When ordered Ag3In1.5Al0.5 (No. 11) is calculated with DFT-r2SCAN, the Ag 4d contribution to N(EF) in states per eV per Ag atom is 0.055, the In 5s contribution to N(EF) in states per eV per In atom is 0.15, the In 5p contribution to N(EF) in states per eV per In atom is 0.34 and the Al 3p contribution to N(EF) in states per eV per Al atom is 0.42.
When the cesium sodium gold fluoride CsNa4Au3F12 (No. 204) is calculated with DFT-r2SCAN, the Au 5d contribution to N(EF) in states per eV per Au atom is 2.60 and the F 2p contribution to N(EF) in states per eV per F atom is 0.58.
When Ba6Rh2PtAg intermetallic (No. 146) is calculated with DFT-r2SCAN, the Ba 5d contribution to N(EF) in states per eV per Ba atom is 0.70, the Rh 4d contribution to N(EF) in states per eV per Rh atom is 0.23, the Pt 5d contribution to N(EF) in states per eV per Pt atom is 0.074 and the Ag 4d contribution to N(EF) in states per eV per Ag atom is 0.017.
We ran DFT-r2SCAN on Cr2NiB2 (P4/mbm) and found that its Cr 3d contribution to N(EF) in states per eV per Cr atom is 1.11, its Ni 3d contribution to N(EF) in states per eV per Ni atom is 0.62 and its B 2p contribution to N(EF) in states per eV per B atom is 0.17.
When BaAlBi2 intermetallic (No. 63) is calculated with r²SCAN+rVV10, the Ba 5d contribution to N(EF) in states per eV per Ba atom is 0.16, the Al 3p contribution to N(EF) in states per eV per Al atom is 0.18, the Bi 6s contribution to N(EF) in states per eV per Bi atom is 0.038 and the Bi 6p contribution to N(EF) in states per eV per Bi atom is 0.33.
We ran r²SCAN+rVV10 on La6GeAs3P2 (No. 12) and found that its P 3p contribution to N(EF) in states per eV per P atom is 0.14.
When Sr2LaPd9 intermetallic (No. 194) is calculated with DFT-r2SCAN, the Sr 4d contribution to N(EF) in states per eV per Sr atom is 0.12, the La 5d contribution to N(EF) in states per eV per La atom is 0.27, the La 4f contribution to N(EF) in states per eV per La atom is 0.026 and the Pd 4d contribution to N(EF) in states per eV per Pd atom is 0.56.
We ran DFT-r2SCAN on NbZn3Al3 intermetallic (No. 166) and found that its Nb 4d contribution to N(EF) in states per eV per Nb atom is 0.42, its Zn 3d contribution to N(EF) in states per eV per Zn atom is 0.006 and its Al 3p contribution to N(EF) in states per eV per Al atom is 0.23.